Calculated properties

r2SCAN gives antiperovskite Ti3TlC a largest atomic moment of 0.27 μB, a magnetisation of 0.00 T, a size of the spin polarisation at Fermi level of 0.00 % and a lead of parallel spins over the best other order of -6 meV per magnetic atom.
r2SCAN predicts that Cr3TiS6 (P-31c) has a largest atomic moment of 2.75 μB, a magnetisation of 0.00 T and a lead of parallel spins over the best other order of -7 meV per magnetic atom.
r²SCAN+U gives LaVO3 (lanthanum vanadium trioxide) (Pnma) a largest atomic moment of 1.47 μB, a magnetisation of 0.00 T and a lead of parallel spins over the best other order of -25 meV per magnetic atom. Experiment gives it an ordered moment of 1.2 μB (for V).
r2SCAN predicts that Gd6CrO12 (R-3) (remark: the magnetic order is undecided) has a largest atomic moment of 6.82 μB, a magnetisation of 0.00 T and a lead of parallel spins over the best other order of -3 meV per magnetic atom.